Simulation summary

compound  functional  N(E) within ~0.4 eV of EF [states/eV per atom]
monoclinic molybdenum(IV) telluride  rev-vdW-DF2  0.376